First-principles data

We ran DFT-r2SCAN on Ti_Sc in cubic Sc4Ir7Ge6 [Im-3m, #229] (1-in-8 replacement) and found that its electronic DOS in a window of about ±0.4 eV centered on the Fermi energy is 0.398 states/eV per atom.
We ran r2SCAN+D3(BJ)-ATM on neutral V_Ga (site 7 of 7) in monoclinic Ga7P3Sb4 [Cm, #8] (42-atom host supercell, chemical potentials taken from the elemental phases) (remark: doubtful: it includes the strain energy of another functional's geometry) and found that its formation energy is 1.77 eV.